When AsS₂ in C2/m (+1% [010] uniaxial strain) is calculated with vdW-DF-C09, the hole mass (harmonic mean over directions) is 0.376 m_e. We ran r2SCAN+rVV10 on AlGa₅N₅As in P3m1 and found that its theoretical band gap is 0.00 eV.